Calculated properties

Q: What does r²SCAN ΔSCF on r²SCAN+rVV10 geometries give for an O atom (bonded to P, and to Ru of the surface) of intact adsorbed BuPO3H2 on bare Ru(0001) (coverage 0.63 per nm²) (remark: its lab check passed, but had no case like this)?
A: The E$_{B}$(O 1s) (E$_{F}$ = 0, calibrated to one experimental line) is 531.42 eV.

Q: What does r²SCAN+rVV10//rev-vdW-DF2 give for SiH$_{3}$Cl/TaSi$_{2}$(10-12) (Si termination, CH$_{3}$O precoverage 7.9 nm⁻²) (surface cell area 1.53 nm²) (remark: the same calculation in rev-vdW-DF2 missed its lab check on clean surfaces; the surface itself rearranges; an adsorbed state may be short-lived; it may split as it lands; the layer has a lower arrangement that the search missed; the search may have missed a lower arrangement of the layer; may include a further rebuilding of the surface)?
A: The energy of adsorption (negative = exothermic) is -0.80 eV and the E$_{ads}$ − E$_{ads}$(clean surface), positive if weaker is 0.23 eV.

Task: estimate the HISS result for a complex of a substitutional Sn impurity at the Si site and a substitutional F impurity at the O site (Sn$_\text{Si}$–F$_\text{O}$) in α-quartz SiO$_{2}$ (net magnetization 0 μB (q = +1), 1 μB (q = 0), metastable geometry for q = +1) (remark: it has rearranged away from the named sites; this method missed its lab check).
Answer: donor level (+/0) above E$_{v}$ 4.56 eV and donor ionization energy (+/0) 4.42 eV

Task: estimate the transition-state theory on r²SCAN+rVV10 result for one Cl2 molecule in organosilicate glass (SiCOH) with one methyl group to each Si (modelled as Si22C22O33H66) (at one cell's bottleneck, centred 1.33 Å from the nearest atom of the undisturbed glass, closest contact Cl to H 2.53 Å) (remark: not checked against measurements; the glass is a bond-switching model; for the intact gas, which may also react with the glass; a lower path may be missing; uncertain by an order of magnitude or more; a real film may be far more permeable).
Answer: decimal logarithm of the permeability P (mol m⁻¹ s⁻¹ Pa⁻¹) of that simulation cell in the dilute-gas limit at 25 °C -24.2, decimal logarithm of the permeability P (mol m⁻¹ s⁻¹ Pa⁻¹) of that simulation cell in the dilute-gas limit at 200 °C -20.9 and decimal logarithm of the permeability P (mol m⁻¹ s⁻¹ Pa⁻¹) of that simulation cell in the dilute-gas limit at 400 °C -19.2

Task: estimate the PBEsol result for the band of the bend of SH bonded to Ge (one mode per cell) at the reacting site after the step H2S(g) → SH* + H* (at two bonded surface atoms (bare Ge and bare Ge)) on otherwise H-covered Ge(110) (1.4 nm² cell) (remark: not checked against measurements; the product may have lower forms).
Answer: per-cell infrared absorption intensity for light polarized normal to the surface 0.2 km/mol

Task: estimate the r²SCAN+rVV10 result for a shorted capacitor of wurtzite Ga0.67Sc0.33N (0001) between W-ended WN(0001) electrodes (8 cation planes thick, ordered alloy with zigzag chains of the rarer cation, NiAs-type WN strained to fit the film, single domain, at the interface that the polarization points away from) (remark: not checked against measurements; an interface reacted).
Answer: film–electrode spacing, measured from the outermost cations to the first electrode plane 2.49 Å, electrode rumpling (first atomic layer) 0.10 Å, net Bader charge on the half of the electrode adjacent to the interface 8.58 e/nm², mean Bader charge on the outermost nitrogen atoms of the film -1.44 e and largest outward offset of the film's N from its terminal cation layer 1.27 Å

Q: What does LAK ΔSCF on r²SCAN geometries give for the nearest metal to an H on metal at interstitial H (charge -1) in amorphous Ga-Zn-O with Ga:Zn = 1:1 (remark: not checked against measurements; a learned potential made the glass; some sites include a lasting rearrangement of the glass; most sites probably have a lower form)?
A: The Ga 2p ΔBE spread (1σ over the 9 selected sites that are Ga) is 0.19 eV.

Task: estimate the LAK on r²SCAN geometries result for an O atom (bonded to 3 Ga at 1.89 to 1.92 Å) in amorphous In-Ga oxide (In:Ga = 1:1) (defect-free, quenched sample 7) (remark: such values missed their lab check; a learned potential made the glass).
Answer: C_Q(¹⁷O) 5.94 MHz

Task: estimate the harmonic transition-state theory on r²SCAN+rVV10//rev-vdW-DF2 result for the reaction Ir(MeCp)(cod)* → Ir(cyclo[CCH2CH2CHCHCH2CH2CH])(MeCp)* + H* on Ir(111) precovered with 5.6 CO per nm² (1.61 nm² cell, cod: 1,5-cyclooctadiene) (remark: the same calculation in rev-vdW-DF2 missed its lab check on clean surfaces' barriers; may be too fast, as any rise to the separated fragments isn't counted).
Answer: lg(k$_{fwd}$/s⁻¹) at 200 °C 9.8, lg(k$_{fwd}$/s⁻¹) at 300 °C 10.4 and lg(k$_{fwd}$/s⁻¹) at 400 °C 10.8

Task: estimate the PBEsol on HSE06 geometries result for a complex of a substitutional Ti impurity at the Si site and a substitutional S impurity at the C site (Ti$_\text{Si}$–S$_\text{C}$) in 4H-SiC (4H, q = 0, S = 1, kk configuration (quasi-cubic C and Si sites), C3v symmetry).
Answer: N↑ − N↓ summed over all C atoms 0.37 electrons, N↑ − N↓ summed over all S atoms 0.12 electrons, N↑ − N↓ summed over all Si atoms 0.50 electrons and N↑ − N↓ summed over all Ti atoms 1.00 electrons

Task: estimate the r²SCAN result for an O atom (bonded to 1 Ga and 2 Zn; to 2 In and 1 Zn without the defect; 2.71 Å from the defect) at interstitial H (charge -1; as a hydroxyl; nearest metals Zn at 2.3 Å, Zn at 2.4 Å, Zn at 2.5 Å, Zn at 2.6 Å and In at 2.8 Å) in amorphous phase of In-Ga-Zn-O with 2:1:3 cation stoichiometry (remark: not checked against measurements; a learned potential made the glass; metals trap two of the electrons, and in HSE06 such forms are almost never as stable as charge +1; includes a lasting rearrangement of the glass; without the cell's charged background, about 0.2 eV higher per unit of positive charge; with the core hole its sign may differ).
Answer: O 1s binding energy shift without final-state effects, relative to the O average in the defect-free film -0.26 eV and initial-state O 1s core-level binding energy shift relative to the same atom in the defect-free structure -0.28 eV

Task: estimate the RPBE//rev-vdW-DF2 result for hydrogen transfer to the surface (Si$_{2}$H$_{6}$* → SiH$_{3}$SiH$_{2}$* + H*) on Si-terminated NbSi$_{2}$(10-12) with an initial Si adatom density of 13.7 nm⁻² (surface cell area 1.53 nm²) (remark: not checked against measurements; the layer has a lower arrangement that the search missed).
Answer: reaction energy with each species adsorbed separately -0.94 eV

Q: What does r²SCAN give for P on Si's site in Si2N2O (Cmc21) (net spin 1 μB at charge -2 and 0 μB at charge -3, in a metastable form at charge -2) (remark: it has rearranged away from the named sites; one charge is never the lowest (negative U); this method missed its lab check)?
A: The triple acceptor level (2-/3-) above E$_{v}$ is 4.97 eV and the triple acceptor level (2-/3-) below E$_{c}$ is 0.66 eV.

Task: estimate the r²SCAN result for Fe on Ir's site in IrSi (Pnma) (rich limits set by the pure elements or spontaneous vacancies, ignoring other compounds) (remark: not checked against measurements).
Answer: solution energy of Fe under Ir-rich conditions, relative to bulk Fe 0.84 eV and solution energy of Fe under Si-rich conditions, relative to bulk Fe -0.63 eV

Q: What does r²SCAN ΔSCF give for an In atom (neighbours O at 2.08, 2.12, 2.13, 2.33 and 2.38 Å; H at 1.93 Å; nearest metal In at 3.12 Å; 1.93 Å from the defect) at an O vacancy holding one H (charge +1; as H on metal; the missing O was bonded to 3 In and 1 Ga; nearest metals In at 2.1 Å, In at 2.3 Å, In at 2.3 Å, Ga at 2.4 Å and Ga at 3.7 Å) in amorphous phase of In-Ga-Zn-O with 3:2:1 cation stoichiometry (remark: not checked against measurements; a learned potential made the glass; without the cell's charged background, about 0.2 eV higher per unit of positive charge)?
A: The In 3d chemical shift in binding energy, referenced to the average of all In sites in the defect-free film is 0.13 eV.

Q: What does HSE06 give for an interface-adjacent O interstitial in the HfO$_{2}$/GaN(0001) heterostructure (0.3 Å into the GaN from interface 1, the Ga face, (0001), of GaN against HfO2, bonded to 1 Ga + 1 N at charge 0, bonded to 1 Ga + 2 Hf at charge -2) (remark: one site in one model; the defect moves or rebonds away from this site; its depth differs with its charge; this method missed its lab check)?
A: The isotropic O-17 hyperfine coupling constant of the atom with the largest spin density, charge state -1 is -41.4 MHz.

Q: What does HISS give for interstitial H near the Ge(001)/Al$_{2}$O$_{3}$ interface (d = 0.0 Å into a-Al$_{2}$O$_{3}$ from the lower Ge(001) interface (#2), bound to 1 O (q = +1) and to 1 Ge (q = -1)) (remark: one site in one model; shallow levels aren't counted)?
A: The stable charge state throughout the Ge band gap is 1 e.

Task: estimate the G0W0@ωB97X-D3(BJ)//ωB97X-D3(BJ) result for gaseous HfBr4 (name: hafnium tetrabromide) (remark: not checked against measurements).
Answer: binding energy of the occupied level numbered 1 from the HOMO, degenerate sets counted once 11.0 eV, binding energy of the occupied level numbered 2 from the HOMO, degenerate sets counted once 11.8 eV, binding energy of the occupied level numbered 3 from the HOMO, degenerate sets counted once 12.1 eV, binding energy of the occupied level numbered 4 from the HOMO, degenerate sets counted once 12.5 eV, binding energy of the occupied level numbered 5 from the HOMO, degenerate sets counted once 13.5 eV and binding energy of the occupied level numbered 6 from the HOMO, degenerate sets counted once 23.9 eV

Task: estimate the B3LYP-D4/C-PCM result for the second transition state in the aqueous cleavage of the Si-O bond of SiF-O at a corner of the prism Si6O9, on the edge between its two triangles, whose other corners bear H (a cluster model of SiO2) by HF (3 further explicit waters, etchant at 1 mol/L, associative path; at this point: Si-O forms).
Answer: Si–O_LG distance (LG: leaving group) 1.667 Å, modulus of the imaginary frequency ω$_{i}$ 78 cm-1, length of the forming Si–O bond 3.057 Å and angle between the incoming and leaving groups at the reaction center 177 deg

Task: estimate the binary-encounter-Bethe (BEB) theory on G0W0 levels//ωB97X-D3(BJ) result for gaseous NbO(OMe)3 (name: trimethoxooxoniobium) (remark: not checked against measurements).
Answer: peak electron-impact TICS 20.6 Å² and electron energy at the peak of the ionisation cross section 84 eV

Task: estimate the HSE06 result for a complex of substitutional N and substitutional Ge (N$_\text{C}$–Ge$_\text{C}$) in C (Fd-3m, No. 227) (lowest-energy configuration for each charge state).
Answer: hydrostatic strain-induced shift in formation energy for charge state q = +1 at ΔV/V = -1.5%, with E$_{F}$ at the valence band maximum 460 meV, hydrostatic strain-induced shift in formation energy for charge state q = +1 at ΔV/V = +1.5%, with E$_{F}$ at the valence band maximum -448 meV, formation energy shift for q = +1 at E$_{F}$ = E$_{V}$ under -2% in-plane biaxial strain on (001), energetically preferred orientation 1226 meV, formation energy shift for q = +1 at E$_{F}$ = E$_{V}$ under +2% in-plane biaxial strain on (001), energetically preferred orientation -795 meV, formation enthalpy change of the defect in charge state +1 with uniaxial loading along [110] to -1% strain, preferred orientation, Fermi energy at the valence-band edge 306 meV and formation enthalpy change of the defect in charge state +1 with uniaxial loading along [110] to +1% strain, preferred orientation, Fermi energy at the valence-band edge -210 meV

Task: estimate the DD-r²SCAN result for a substitutional Bi impurity at the Zr site (Bi$_\text{Zr}$) in monoclinic ZrO$_{2}$ (spin-polarized, total moment 0 μB at charge state +1 and 1 μB at charge state 0) (remark: one charge is never the lowest (negative U); the host also self-traps holes; such values missed their lab check).
Answer: PL band width W(0 K) for hole capture by the 0 state 0.58 eV

Q: What does r²SCAN+rVV10 give for an O vacancy near the interface of HfO2 on Si(001) (6.5 Å into the amorphous HfO2 from interface 1, the upper (001) face of Si against HfO2, total charge 0, reaction: the O vacancy + H2 → 2 H on its cations) (remark: one path at one site in one model; the H2 is bound to the site; a doubtful saddle; no saddle lies above both ends; not checked against measurements)?
A: The reverse reaction barrier is 1.94 eV.

Task: estimate the DD-RSH-CAM result for a substitutional Ta impurity at the Bi site (Ta$_\text{Bi}$) in tellurobismuthite (Bi$_{2}$Te$_{3}$) (remark: a charge may not be stable; this method missed its lab check on levels).
Answer: zero-phonon line for hole capture in charge state +1 0.41 eV, relaxation energy for hole capture in charge state +1 0.11 eV, emission peak energy for radiative hole capture in charge state +1 0.30 eV and PL band width W(300 K) for hole capture by the +1 state 0.18 eV